Calculated properties

With HSE06 ΔSCF on r²SCAN+rVV10 geometries, we obtain for a surface Hf atom (bonded to 6 O, and to 2 O of the adsorbate; 1.6 Å below the adsorbate-free surface's top heavy atom) beside the adsorbed product of the step O-Hf(NEtMe)3* + O3 → O-Hf(NEtMe)2(NMeCHMe-OOOH)* (earlier: Hf(NEtMe)4 binds at O-H and loses NEtMe as HNEtMe) on hydroxylated monoclinic HfO2 (-111) facet with 2.3 terminal OH and 2.3 μ-OH groups per nm² (θ = 0.76 nm⁻²) (remark: its lab check passed, but had no case like this; its calibration, in a metal, may not carry over; the product may have lower forms; less sure for a transition metal in a compound) a core-level Hf 4f7/2 binding energy (from the vacuum level of the adsorbate-free surface, calibrated to one measured line) of 21.64 eV.